First-principles data

Task: estimate the BEEF-vdW result for GeTe2 (I-42d) (remark: doubtful: it includes the strain energy of another functional's geometry).
Answer: formation energy 0.02 eV per atom

Task: estimate the r²SCAN result for the (100) AcOPZn surface (P4/nmm) (10.2 Å thin film).
Answer: ionization potential 3.87 eV

Q: What does r²SCAN give for V6GaN (R-3)?
A: The theoretical band gap is 0.00 eV.

Task: estimate the GGA-PBEsol result for As2BaGeSr (P21).
Answer: formation energy -0.89 eV per atom